Simulation summary

At the r²SCAN+rVV10 with HSE06 band edges level, an Al-site vacancy (VAl) in In2AlSb3 (I-4m2) (Δμ at the growth limit of lowest defect ΔH_f) (remark: further charges may be stable) shows a formation energy with the Fermi level at midgap of 1.82 eV.
At the r²SCAN+rVV10 with HSE06 band edges level, As vacancy in LaAs2 (P21/c) (site 4e at 0.46 0.15 0.67, in the growth that favours it most) (remark: further charges may be stable) shows an E_f(q = +1, E_F = E_VBM) of 1.69 eV and an E_f(q = 0, E_F = E_VBM) of 2.07 eV.
According to r²SCAN+rVV10 with HSE06 band edges, a Si-site vacancy (VSi) in silicon diselenide (P21/c) (Wyckoff position 4e (0.16, 0.15, 0.28), at the chemical potential limit most favorable to the defect) (remark: further charges may be stable) has an E_f(q = 0, E_F = E_VBM) of 0.96 eV, an E_f(q = -1, E_F = E_VBM) of 3.14 eV, an E_f(q = -2, E_F = E_VBM) of 5.33 eV, an E_f(q = -3, E_F = E_VBM) of 8.72 eV and an E_f(q = -4, E_F = E_VBM) of 12.17 eV.
At the r²SCAN with HSE06 band edges level, a N atom occupying an O lattice site (NO) in Hf3GeO8 (I-42m) (Wyck. 8i, x/a = 0.21, y/b = 0.21, z/c = 0.41) shows a full width at half maximum of the emission band at 300 K for electron capture at charge 0 of 0.72 eV.
At the r2SCAN level, the (1 1 1) surface of L21 Co2MnGe (terminated by a half layer of Mn over Co) shows a half the trace of the surface stress tensor (tensile positive) of 1.3 N/m.
At the HSE06 level, Cu at an interstitial site paired with a Mg atom occupying a Si lattice site (Cu_i–Mg_Si) in quartz (silicon dioxide) (P3221) (remark: Mg_Si–Cu_i can rearrange into a lower defect; another spin is within 0.1 eV) shows a μ_spin(q = +2) of 3 μB.
At the r2SCAN level, the (1 0 0) surface of dimolybdenum carbide (Pnnm) (terminated by C over 2 Mo and, on the other side, terminated by 2 Mo over C) shows an avg. surface energy γ_s of 3.32 J/m2 and a mean surface stress (f_xx + f_yy)/2 (tension positive) of 0.4 N/m.
At the r²SCAN+rVV10 with HSE06 band edges level, interstitial Se (Se_i) in Cd5SeS4 (R3m) (Δμ at the growth limit of lowest defect ΔH_f) shows a formation energy with the Fermi level at midgap of 1.74 eV.
According to HSE06, the (0001) surface of tin sesquioxide (R-3) (terminated by Sn over 3 O, from the bulk band edges) has an ionization energy of 5.5 eV.
At the r²SCAN with HSE06 band edges level, a Zn-site vacancy (VZn) in cubic indium zinc sulfide (Δμ at the growth limit of lowest defect ΔH_f) (remark: further charges may be stable) shows a formation energy with the Fermi level at midgap of 1.10 eV.
According to r²SCAN on a learned potential's paths, Cu interstitial migration in BaCu2O2 (I41/amd) (ion charge: 1, path: the easiest) has a migration energy barrier of 0.11 eV.
According to r²SCAN with HSE06 band edges, an Al atom occupying a Hf lattice site (AlHf) in Ba2HfTiO6 (P4mm) has a full width at half maximum of the emission band at 300 K for electron capture at charge 0 of 0.66 eV.
According to HSE06, the (01-12) surface of BaMg(CO3)2 (R-3m) (ending in O over C, 2 O and BaMg, from the bulk band edges) has an ionization energy of 8.6 eV.
At the r2SCAN level, the (1 1 1) surface of Cr23C6-type Co23B6 (terminated by 3 Co over 3 Co and 3 B) shows an outward relaxation of surface Co atoms relative to the slab center of -0.10 angstrom.
At the r²SCAN+rVV10 level, the (1 0 1) surface of BiIn3Te2 (I4/mmm) (terminated by a half layer of In over Te, In and Bi) shows a WF of 4.4 eV.
At the HSE06 level, a Hf-site vacancy paired with a F atom occupying an O lattice site (VHf–FO) in monoclinic hafnium dioxide (remark: the host may rearrange around F_O–v_Hf(-1)) shows a (-/3-) transition level above the valence band of 1.81 eV and a (-/3-) transition level below the conduction band of 3.87 eV.